DFT results

BaCa2O3 (space group P-3m1) by r²SCAN (on a learned potential's structures, which DFT didn't relax again where its forces were small, with any size correction from that potential's own relaxations) -> diffusion barrier of interstitial copper along the most favourable path 0.56 eV
Cd₄Ca₁₃O₁₇ (space group P4/mmm, no. 123), ion: Cu, by: interstitial, directions: 1 by r²SCAN (on a learned potential's structures, which DFT didn't relax again where its forces were small, with any size correction from that potential's own relaxations) -> diffusion barrier of interstitial copper along the most favourable path 2.92 eV
CaAs2O6 (space group P-31m), ion: Cu, by: interstitial, directions: 1 by r²SCAN (on a learned potential's structures, which DFT didn't relax again where its forces were small, with any size correction from that potential's own relaxations) -> diffusion barrier of interstitial copper along the most favourable path 0.14 eV
In₂Ca₈O₁₁ (space group P-1, no. 2), ion: Cu, by: interstitial, directions: 1 by r²SCAN (on a learned potential's structures, which DFT didn't relax again where its forces were small, with any size correction from that potential's own relaxations) -> diffusion barrier of interstitial copper along the most favourable path 3.15 eV
BeB₂O₄ (space group R-3, no. 148), ion: Cu, by: interstitial, directions: 1 by r²SCAN (on a learned potential's structures, which DFT didn't relax again where its forces were small, with any size correction from that potential's own relaxations) -> diffusion barrier of interstitial copper along the most favourable path 0.37 eV
Pb4Zr3TiO12 (space group Pm) by r²SCAN (on a learned potential's structures, which DFT didn't relax again where its forces were small, with any size correction from that potential's own relaxations) (remark: here with no correction for the supercell's size) -> diffusion barrier of interstitial copper along the most favourable path 0.86 eV
Ti₆Fe₆Zn₁₁O₃₂ (space group R-3m, no. 166), ion: Cu, by: interstitial, directions: 1 by r²SCAN+U (on a learned potential's structures, which DFT didn't relax again where its forces were small, with any size correction from that potential's own relaxations) -> diffusion barrier of interstitial copper along the most favourable path 1.88 eV
yttrium oxycarbonate (Y₂O₂(CO₃)) (space group C2/c, no. 15), ion: Cu, by: interstitial, directions: 1 by r²SCAN (on a learned potential's structures, which DFT didn't relax again where its forces were small, with any size correction from that potential's own relaxations) -> diffusion barrier of interstitial copper along the most favourable path 2.16 eV